{"formula": "orthorhombic barium orthosilicate", "case": "Na_Ba center (20-fold site), sublattice concentration 1/8", "xc": "BEEF-vdW", "net spin moment of the cell [μB]": 0.998, "largest spin moment on one atom [μB]": 0.230}
{"formula": "CuAu-type copper indium sulfide", "case": "Cr_In center, sublattice concentration 1/8", "xc": "r2SCAN", "net spin moment of the cell [μB]": 3, "largest spin moment on one atom [μB]": 3.101}
{"formula": "In5P3S3", "sg": "Pm", "case": "Zn_In center (next to 1 P and 3 S), sublattice concentration 1/15", "xc": "r2SCAN", "net spin moment of the cell [μB]": 1, "largest spin moment on one atom [μB]": 0.412}
{"formula": "Fe2NiTe2", "case": "Ga_Fe center in a sheet, sublattice concentration 1/8", "xc": "HSE06", "remark": "doubtful", "net spin moment of the cell [μB]": 24.99}
{"formula": "InCrS3", "case": "Cr_In (q = 0) center in a sheet, cell size N_atoms = 20", "xc": "r2SCAN", "net spin moment of the cell [μB]": 15, "largest spin moment on one atom [μB]": 2.949}
{"formula": "MgCdSSe", "sg": "P3m1", "case": "As substituting for S (site 3 of 3), 1 in 9", "xc": "LDA", "net spin moment of the cell [μB]": 1, "largest spin moment on one atom [μB]": 0.243}
{"formula": "ordered Mg0.5Zn0.5S0.5Se0.5", "sg": "Cm", "case": "Cu_Zn center (site 1 of 3), sublattice concentration 1/9", "xc": "r2SCAN+rVV10", "net spin moment of the cell [μB]": 1, "largest spin moment on one atom [μB]": 0.353}
{"formula": "geikielite (magnesium titanate)", "case": "Hf_Mg center, sublattice concentration 1/8", "xc": "LDA+U", "net spin moment of the cell [μB]": 2, "largest spin moment on one atom [μB]": 0.304}